compound; system; theory; In–C distance (center to ligand) [Å]; In–N distance (center to ligand) [Å]; bond angle ∠(C–In–C) [deg]; carbon–indium–nitrogen angle [deg]; bond angle ∠(N–In–N) [deg]
gaseous InMe2(iPr-amd)⁺; doublet, cation of: (N,N'-diisopropylacetamidinato)dimethylindium; ωB97X-D3(BJ); 2.112; 2.354; 149; 104; 55